Within r2SCAN with HSE06 band edges, a CrRu/a-Al2O3 stack (remark: a learned potential made the glass; doubtful) is found to have a ΦBp of 4.14 eV. Within r2SCAN with hybrid band edges, amorphous Al0.6Ge0.4O1.7 on GaN (remark: a learned potential made the glass) is found to have a hole barrier height of 1.87 eV. Within r2SCAN with HSE06 band edges, a Ga3Sr/a-SiO2 stack (remark: a learned potential made the glass; doubtful) is found to have a ΦBp of 6.13 eV. Within r2SCAN with HSE06 band edges, a Re3Pb/a-ZrO2 stack (remark: a learned potential made the glass; doubtful) is found to have a ΦBp of 3.46 eV.